Simulation summary

r2SCAN+rVV10 run on LaOF(101)/ML InSe (remark: this method missed its lab check) finished: static permittivity of the film along the normal = 13.6
r2SCAN+rVV10 run on trigonal La2O3(0001)/VN(100) (remark: this method missed its lab check) finished: static permittivity of the film along the normal = 25.3
r2SCAN+rVV10 run on YScO3(001)/Au(110) (remark: this method missed its lab check) finished: static permittivity of the film along the normal = 24.0
r2SCAN+rVV10 run on epitaxial CaF2/Si(111) (remark: not checked against measurements) finished: static permittivity of the film along the normal = 6.86